the reaction Co(CO)* → Co* + CO* on Co(0001) | rev-vdW-DF2 | Co-O distance in the transition state (breaking bond): 2.92 Å | magnitude of the transition state's imaginary frequency (rigid slab): 32 cm-1 | net Bader charge on the adsorbate in the transition state: -0.31 e | zero-point correction to the forward barrier: 0.00 eV